formula & symmetry & method & min. optical phonon freq. at Γ (imag. as negative) [1/cm] \\
\hline
SrBiSbB2O7 & R3 & MACE-MPA-0 (machine-learned potential) & 21.00 \\
CaCdOS & P63mc & PBEsol+D3(BJ) & 49.95 \\
ZrMoVN3 & Imm2 & PET-OMat-S (machine-learned potential) & -298.0 \\
W8Al & Immm & SevenNet-0 (machine-learned potential) & 55.71 \\